1. adsorbate-free β-Si3N4(0001), surface N atom (bonded to 2 Si, and to Hf of the adsorbate; 0.2 Å below the adsorbate-free surface's top heavy atom; one of 3 alike) beside intact adsorbed HfCp(NMe2)3, adsorbed at a surface density of 0.67 × 10¹⁴ per cm²: PBEsol ΔSCF on r2SCAN+rVV10 geometries (remark: its lab check passed, but had no case like this; the surface is metastable, as it has a lower form; partly dissociated, with a bond stretched by over 18%; at best metastable, as a reacted form is lower) N 1s binding energy (referenced to the vacuum level of the adsorbate-free surface, calibrated to one measured line) 402.16 eV, N 1s core-level shift with respect to the substrate line -0.66 eV
2. hydroxylated monoclinic HfO2(-111) slab carrying 2.3 terminal OH groups, 2.3 bridging OH groups and 2.3 H2O molecules per square nanometer of surface, N atom (in C8H24N4Ta; bonded to 2 C and Ta; one of 3 alike) of the adsorbed product of the step O-H* + Ta(NMe2)5 → O-Ta(NMe2)4* + HNMe2, adsorbed at a surface density of 0.76 × 10¹⁴ per cm²: PBEsol ΔSCF on r2SCAN+rVV10 geometries (remark: its lab check passed, but had no case like this; the product may have lower forms) N 1s binding energy (referenced to the vacuum level of the adsorbate-free surface, calibrated to one measured line) 402.79 eV
3. hydroxylated monoclinic ZrO2(-111) slab carrying 2.3 terminal OH groups, 2.3 bridging OH groups and 2.3 H2O molecules per square nanometer of surface, N atom (in C9H24HfN3; bonded to 2 C and Hf; one of 2 alike) of the adsorbed product of the step O-H* + Hf(NEtMe)4 → O-Hf(NEtMe)3* + HNEtMe, adsorbed at a surface density of 0.75 × 10¹⁴ per cm²: HSE06 ΔSCF on r2SCAN+rVV10 geometries (remark: its lab check passed, but had no case like this; the product may have lower forms) N 1s binding energy (referenced to the vacuum level of the adsorbate-free surface, calibrated to one measured line) 402.04 eV
4. Si(100)-(2×1), with one F on each dimer atom, N atom (bonded to 2 C and Ta, and to Si of the surface) of intact adsorbed Ta(NMe2)5, coverage 0.85 per nm²: r2SCAN ΔSCF on r2SCAN+rVV10 geometries (remark: its lab check passed, but had no case like this; at best metastable, as a reacted form is lower) N 1s binding energy (referenced to the vacuum level of the adsorbate-free surface, calibrated to one measured line) 405.11 eV
5. (3OH + H2O)/AlN(0001) with one adsorbate on each top-layer Al, N atom (in C8H26HfN4; bonded to 2 C and Hf; one of 2 alike) of reacted Hf(NMe2)4 (turned into C8H26HfN4 (with H2 from the slab, on O)), adsorbed at a surface density of 1.00 × 10¹⁴ per cm²: r2SCAN ΔSCF on r2SCAN+rVV10 geometries (remark: its lab check passed, but had no case like this; the slab has an unscreened polarization field; the surface is metastable, as it has a lower form; the slab's own field lowers the top's lines by roughly 0.55 eV against the substrate's; other products may be lower) N 1s binding energy (referenced to the vacuum level of the adsorbate-free surface, calibrated to one measured line) 403.64 eV, N 1s core-level shift with respect to the substrate line 1.85 eV, N 1s core-level shift excluding final-state screening, relative to the same line of the substrate 1.33 eV
6. hydroxylated wurtzite ZnO(10-10) bearing terminal OH, bridging OH and H2O at 3.0, 3.0 and 3.0 per nm² respectively, N atom (in C4H13N2Si; bonded to 2 C and Si; accepting an H bond from O) of the adsorbed product of the step O-H* + SiH(NMe2)3 → O-SiH(NMe2)2* + HNMe2, adsorbed at a surface density of 0.75 × 10¹⁴ per cm²: PBEsol ΔSCF on r2SCAN+rVV10 geometries (remark: its lab check passed, but had no case like this; the product may have lower forms) N 1s binding energy (referenced to the vacuum level of the adsorbate-free surface, calibrated to one measured line) 403.68 eV
7. α-cristobalite SiO2(101) with 4.9 Q³ silanols/nm², N atom (in C4H12NO3Si; bonded to 2 C and Si; accepting an H bond from O) of the adsorbed product of the step O-SiH2(NEt2)* + O3 → O-SiH(NEt2)(OOOH)* (earlier: SiH2(NEt2)2 binds at O-H and loses NEt2 as HNEt2), adsorbed at a surface density of 0.61 × 10¹⁴ per cm²: HSE06 ΔSCF on r2SCAN+rVV10 geometries (remark: its lab check passed, but had no case like this; the product may have lower forms) N 1s binding energy (referenced to the vacuum level of the adsorbate-free surface, calibrated to one measured line) 404.45 eV
8. F-terminated amorphous Al2O3 (7.2 F nm⁻²), N atom (bonded to 2 C and Si, and to Al of the surface; N-C 1.50 Å, N-Si 1.82 Å, N-surface Al 2.10 Å) of intact adsorbed SiMe2(NMe2)2, adsorbed at a surface density of 0.90 × 10¹⁴ per cm²: PBEsol ΔSCF on r2SCAN+rVV10 geometries (remark: its lab check passed, but had no case like this; one small patch, and a learned potential made the glass; the surface is metastable, as it has a lower form) N 1s binding energy (referenced to the vacuum level of the adsorbate-free surface, calibrated to one measured line) 406.66 eV